Simulation summary

According to transition-state theory on rev-vdW-DF2//r²SCAN+rVV10, the reaction O-Mn(C5H5)* + NH3 → O-Mn(NH2)* + CpH (co-reactant's ligand exchange; following O-H* + MnCp2 → O-Mn(C5H5)* + CpH; the grafted Mn is bonded to one O and one OH of the surface) on silanol-terminated SiO₂(101) in the α-cristobalite structure, α_OH = 4.9 OH/nm² (single silanols only) (1.63 nm² cell) (remark: r2SCAN+rVV10 missed its lab check on barriers; the products lie above the transition state; the reference surface isn't in its lowest form) has a log10 of the rate constant of crossing the barrier in s⁻¹ (from the adsorbed state, 400 °C) of 4.2.